HgSe (I4) was studied in DFT-r2SCAN, where its volumetric mass density equals 5.99 g/cc, its formation energy ΔEcp relative to the most competing phases equals 78 meV/atom and its atomisation energy per atom equals 1.68 eV atom⁻¹. Measurements on HgSe (F-43m) find a cohesive energy of 80 kcal/mol. Measurements on HgSe (tiemannite, F-43m) find a density of 8.24 g/cm³ (calculated from X-ray cell).

Li₅Fe₃O₈ (C2) was studied in r2SCAN+U, where its volumetric mass density equals 3.94 g/cc and its formation energy ΔEcp relative to the most competing phases equals 17 meV/atom.